Computed values

- Hf(NH3)Cl4 on the mixed hafnium/nitrogen-terminated HfN (100) surface: rev-vdW-DF2 (remark: the program warned about an electronic state) minimum bond length from adsorbed-species hafnium to surface nitrogen 2.20 Å, shortest Hf-Hf bond length at the adsorbate/surface interface 3.20 Å, minimum bond length from adsorbed-species chlorine to surface hafnium 2.60 Å, d_Hf–Cl of the adsorbed species 2.53 Å, d_Hf–N of the adsorbed species 2.40 Å, d_N–H of the adsorbed species 1.02 Å